DFT results

ordered Si1.5Ge1.5N4 (R-3m, No. 166)
functional: PBEsol+D3
electron effective mass: 0.32 electron masses

CdTeMoO6 (P-421m, No. 113)
functional: r2SCAN+D3(BJ)
electron effective mass: 1.57 electron masses

InTeI (P21/c, No. 14), sheet, 1-layer slab
functional: r2SCAN+D3(BJ)
electron effective mass: 1.17 electron masses

CsRbSe3 (Cmc21)
functional: DFT-PBEsol
electron effective mass: 0.45 electron masses

ScIn2AlN4 (Cm, No. 8)
functional: r2SCAN+SOC
electron effective mass: 0.22 electron masses

copper(I) iodide (P4/nmm, No. 129)
functional: r2SCAN+D3(BJ)
electron effective mass: 0.23 electron masses
measured: CuI (F-43m): electron mass 0.33 m_e

AlInGaAs3 (P1)
functional: LAK
electron effective mass: 0.09 electron masses

Be2I3Br (Cm)
functional: PBE+D3(BJ)
electron effective mass: 0.90 electron masses

KNa3Ba2Sn2O8 (P1)
functional: DFT-PBEsol
electron effective mass: 0.33 electron masses

gallium telluride (R3m, No. 160), sheet, 4-layer slab
functional: SCAN
electron effective mass: 0.26 electron masses

Sn2Ge2Se3Te (Pm, No. 6), sheet, 2-layer slab
functional: optB88-vdW
electron effective mass: 0.23 electron masses

Ge3SnSi2N8 (P1)
functional: DFT-PBE
electron effective mass: 0.25 electron masses